First-principles data

α-quartz SiO2(0001) with 9.7 geminal silanols per nm², etch step (*O)2Si(OH)2 + H2O(g) → (*O)Si(OH)3 + *OH (H2O breaking the Si-O back bond), 1.44 nm² cell by ωB97M-V//r2SCAN+rVV10 (remark: not checked against measurements) → adsorption energy before reaction (negative if bound) -0.44 eV, reaction energy (from the separated reactants to the product) 0.27 eV, reaction energy (from the separated reactants to the product, at the best site found) 0.10 eV
clean Si(111)-2×2 with adatoms, reaction SiH3Cl(g) → SiH2Cl* + H* (dissociative adsorption; SiH2Cl goes to the Si rest atom and H to the Si adatom) at an adatom and the nearest rest atom (bare Si and bare Si), 1.54 nm² cell by HSE06-D3(BJ)//r2SCAN+rVV10 (remark: not checked against measurements) → adsorption energy before reaction (negative if bound) -0.48 eV, reaction energy (from the separated reactants to the product) -2.25 eV